Calculated properties

compound, space group, case, theory, result
AuAg2GeSe4, I-4, "Sb-on-Ag substitution (Sb_Ag) (site 2 of 2), site fraction 1/8", DFT-PBEsol, substitution energy E_sub 0.04 eV
Ta4TiV3Fe4, P2/m, -, PET-OMat-S (machine-learned potential), transverse wave speed c_T in a polycrystalline solid 2.530 km/s; Debye temperature from elastic wave velocities 349.2 K
Ga2Al5PAs6, Cm, -, DFT-HSE06, a 28.57 Å; unit-cell parameter b 3.996 Å; c-axis lattice parameter 5.646 Å
W2RhCo, I4/mmm, -, optB86b-vdW, density of states within about 0.4 eV of the Fermi energy 0.626 states/eV per atom